Calculated properties

[r2SCAN] ordered Si0.5Ge0.5 (#51): volume = 21 Å³ per atom
[PBEsol] Sc4Al3N7 (#166), -4.5% biaxial strain in the (0001) plane, other dimensions held (remark: doubtful: the gap is so narrow that the bands may be inverted): hole mass (harmonic mean over directions) = 0.524 m_e
[PBE+D3(BJ)] TaPtS4 (#10): density of states within about 0.2 eV of the Fermi level = 0.578 states/eV per atom
[MACE-MPA-0 (machine-learned potential)] RuNbO4 (#65): volume = 12 Å³ per atom
[PBE] Sn2AlTaO6 (P4/mmm): hole mass (harmonic mean over directions) = 0.373 m_e
[PBE] fluorite titania: lowest optical phonon at the zone centre (negative if imaginary) = -89.98 cm⁻¹
[PBEsol] Al2PBi (#160): density = 4.756 g/cm³, mean distance to the nearest neighbour = 2.469 Å, lattice constant a = 4.157 Å, lattice constant c = 20.57 Å, mean distance from the Bi site to its 4 nearest neighbours = 2.666 Å
[PBE] LaFeRhGe4 (#62): calculated gap between filled and empty bands at the mesh's k-points, which can be wider than the band gap (0 if under 0.1 eV) = 0.00 eV
[PBE] ordered ScAl0.5Ga0.5O3 (#8), -2.4% biaxial strain in the (010) plane: mean electron mass = 0.54 electron masses
[LDA] TaNbN2 (Pmm2), at 5 GPa: density of states within about 0.2 eV of the Fermi level = 0.078 states/eV per atom
[PBE] Re3FeSi4 (#146): volume = 13 Å³ per atom
[PBEsol] Pb7S5Te2 (#12): volume = 28 Å³ per atom
[vdW-DF-cx+U] ZnScAlO4 (Imma): calculated smallest direct gap = 3.728 eV
[PBEsol] Ni3Si5P (#156): density of states within about 0.2 eV of the Fermi level = 0.313 states/eV per atom
[PBE] Li2F (P-3m1): volume = 12 Å³ per atom
[rev-vdW-DF2] Fe3Co5Pt8 (#38) (remark: doubtful: it includes the strain energy of another functional's geometry): energy of formation = -0.1 eV per atom
[rigid-ion Morse (force field)] ZrTi3O8 (C2/m): volume = 11 Å³ per atom
[PBEsol] GaBP2 (P-4m2) (remark: doubtful: the gap is so narrow that the bands may be inverted): hole mass (harmonic mean over directions) = 0.237 m_e
[PBE] Si3Ge (P-4m2): density = 3.080 g/cm³, mean distance to the nearest neighbour = 2.386 Å, lattice constant a = 3.912 Å, lattice constant c = 5.526 Å, mean distance from the Ge site to its 4 nearest neighbours = 2.414 Å
[HSE06] MnTa2NbO8 (#44) (remark: not the ground state): net moment = 0.3 μB per atom
[LDA] B4N3As (#44): density of states within about 0.2 eV of the Fermi level = 0.049 states/eV per atom
[PBE+D3(BJ)] CdI2-type hafnium disulphide, -1% uniaxial strain along [11-20]: lattice constant a = 3.594 Å, lattice constant c = 5.764 Å, density = 6.284 g/cm³, mean distance to the nearest neighbour = 2.530 Å, shortest distance from S to its first shell of neighbours = 2.530 Å, longest distance from S to its first shell of neighbours = 2.538 Å [observed: unstrained HfS2 (CdI2 type, P-3m1): a = 3.635 Å; unstrained HfS2 (hexagonal, P-3m1): density 6 g/cm³]
[PBE] Co3PdTe4 (#10), -2.4% biaxial strain in the (100) plane (remark: doubtful): calculated band gap = 0.0 eV
[PET-OMat-S (machine-learned potential)] FeCo3Ni2 (#156): energy of formation = 0.0 eV per atom